DFT results

Within LDA, GaAl4N2P3 (I-4m2) (-1.6% biaxial strain in the (001) plane) is found to have a strain energy of 4.129 meV per atom and a half-trace of the in-plane stress tensor (compression negative) of -2.678 GPa.
MgBe2SeS2 (Cc) (+1.2% uniaxial strain along [001]) was studied in SG4, where its strain energy equals 0.720 meV per atom and its uniaxial stress σ (positive in tension) equals 1.129 GPa.
L12 NbRu3 (-2.4% biaxial strain in the (111) plane) was studied in PET-OMat-S (machine-learned potential), where its strain energy equals 30.13 meV per atom and its half-trace of the in-plane stress tensor (compression negative) equals -14.47 GPa.
Sn4SiGe5 (Imm2) (-3% biaxial strain in the (010) plane, other dimensions held) was studied in MACE-MPA-0 (machine-learned potential), where its strain energy equals 20.38 meV per atom and its half-trace of the in-plane stress tensor (compression negative) equals -4.382 GPa.
CsSbCl6 (R-3) (+1.2% biaxial strain in the (0001) plane) was studied in mBEEF, where its strain energy equals 0.265 meV per atom and its half-trace of the in-plane stress tensor (compression negative) equals 0.261 GPa.
Mg2Pd3Sb (P-3m1) (+2.4% biaxial strain in the (0001) plane) was studied in vdW-DF (remark: doubtful), where its strain energy equals 10.68 meV per atom.
Cu2Sc2STe3 (C2) (+1% biaxial strain in the (100) plane) was studied in LDA, where its strain energy equals 1.362 meV per atom and its half-trace of the in-plane stress tensor (compression negative) equals 0.990 GPa.
K3ScCl6 (R-3) (+2.4% uniaxial strain along [0001], other dimensions held) was studied in PBEsol, where its strain energy equals 1.160 meV per atom and its uniaxial stress σ (positive in tension) equals 0.514 GPa.
Within PBEsol, K4IBrCl2F4 (Amm2) (-1.5% biaxial strain in the (001) plane) is found to have a strain energy of 1.126 meV per atom and a half-trace of the in-plane stress tensor (compression negative) of -0.456 GPa.
cubic BAs (F-43m) (+1.8% shear strain between [110] and [001]) was studied in PET-OMat-S+D3(BJ) (machine-learned potential), where its strain energy equals 1.902 meV per atom and its τ equals 2.545 GPa.
Within r2SCAN, RbAuC2 (P4/mmm) (-4.5% uniaxial strain along [001]) is found to have a strain energy of 76.23 meV per atom and a uniaxial stress σ (positive in tension) of -22.48 GPa.
In7P2As2Sb3 (R3m) (-2.4% uniaxial strain along [0001]) was studied in PBEsol, where its strain energy equals 4.346 meV per atom and its uniaxial stress σ (positive in tension) equals -1.915 GPa.
CdHgZn2Te4 (Cm) (+2% uniaxial strain along [100]) was studied in Stillinger-Weber (force field), where its strain energy equals 2.200 meV per atom and its uniaxial stress σ (positive in tension) equals 1.174 GPa.
tetragonal PbTiO3 (P4mm) (-3.6% uniaxial strain along [100]) was studied in MS-B86bl, where its strain energy equals 6.687 meV per atom and its uniaxial stress σ (positive in tension) equals -4.269 GPa.
ZnTe (P6422) (+2.25% uniaxial strain along [0001]) was studied in Stillinger-Weber (force field) (remark: doubtful: it relaxed to a cell whose proportions differ from the given one's by over 8%), where its strain energy equals 2.552 meV per atom and its uniaxial stress σ (positive in tension) equals 1.465 GPa.
Within PBEsol+U, B4 ZnO (-1% biaxial strain in the (10-10) plane) is found to have a strain energy of 1.742 meV per atom and a half-trace of the in-plane stress tensor (compression negative) of -2.210 GPa.
Within PET-OMat-S (machine-learned potential), YZrIr2Al (I-4m2) (+1.2% uniaxial strain along [001]) is found to have a strain energy of 1.188 meV per atom and a uniaxial stress σ (positive in tension) of 1.573 GPa.
chalcopyrite CuGaTe2 (+1.5% uniaxial strain along [001]) was studied in r2SCAN, where its strain energy equals 0.958 meV per atom and its uniaxial stress σ (positive in tension) equals 0.758 GPa.
zinc-blende SiGe (F-43m) (+3.6% uniaxial strain along [001], other dimensions held) was studied in Tersoff (force field), where its strain energy equals 11.82 meV per atom and its uniaxial stress σ (positive in tension) equals 4.852 GPa.
Within SevenNet-l3i5 (machine-learned potential), CaCuF6 (R-3) (-1.6% biaxial strain in the (0001) plane) is found to have a strain energy of 0.374 meV per atom and a half-trace of the in-plane stress tensor (compression negative) of -0.277 GPa.
InGa2P3 (I-4m2) (+2.4% biaxial strain in the (001) plane) was studied in PET-OMat-S (machine-learned potential), where its strain energy equals 8.304 meV per atom and its half-trace of the in-plane stress tensor (compression negative) equals 2.425 GPa.
Within PBEsol, Al4SiC4 (P63mc) (+3% uniaxial strain along [1-100]) is found to have a strain energy of 9.568 meV per atom and a uniaxial stress σ (positive in tension) of 9.003 GPa.
Within r2SCAN, beta-HgS (F-43m) (+1% uniaxial strain along [001]) is found to have a strain energy of 0.162 meV per atom and a uniaxial stress σ (positive in tension) of 0.212 GPa.
Within MACE-MPA-0+D3(BJ) (machine-learned potential), Na3LiSr2O4 (Cm) (+2% biaxial strain in the (100) plane, other dimensions held) is found to have a strain energy of 5.580 meV per atom and a half-trace of the in-plane stress tensor (compression negative) of 2.958 GPa.
hcp Co (+3% shear strain between [1-100] and [0001]) was studied in EAM (force field), where its strain energy equals 1.922 meV per atom and its τ equals 1.926 GPa.
AlN (F-43m) (-1.5% uniaxial strain along [111]) was studied in r2SCAN, where its strain energy equals 3.487 meV per atom and its uniaxial stress σ (positive in tension) equals -6.874 GPa.
perovskite KTaO3 (-1.5% biaxial strain in the (110) plane) was studied in WC, where its strain energy equals 7.669 meV per atom and its half-trace of the in-plane stress tensor (compression negative) equals -6.593 GPa.
TeS2 (P-3m1) (+3% biaxial strain in the (0001) plane) was studied in PET-OMat-S+D3(BJ) (machine-learned potential), where its strain energy equals 13.23 meV per atom and its half-trace of the in-plane stress tensor (compression negative) equals 2.743 GPa.
Within vdW-DF3-opt2, CuGaSeTe (I212121) (+0.8% biaxial strain in the (100) plane) is found to have a strain energy of 0.399 meV per atom and a half-trace of the in-plane stress tensor (compression negative) of 0.540 GPa.
Within r2SCAN, Al3PAs2 (P3m1) (+2% uniaxial strain along [1-100]) is found to have a strain energy of 3.394 meV per atom and a uniaxial stress σ (positive in tension) of 2.483 GPa.
InGaAl2N4 (R3m) (-1.2% biaxial strain in the (0001) plane) was studied in LDA, where its strain energy equals 4.603 meV per atom and its half-trace of the in-plane stress tensor (compression negative) equals -5.105 GPa.
β′-MoO3 (+2% biaxial strain in the (001) plane, other dimensions held) was studied in r2SCAN, where its strain energy equals 4.608 meV per atom and its half-trace of the in-plane stress tensor (compression negative) equals 2.024 GPa.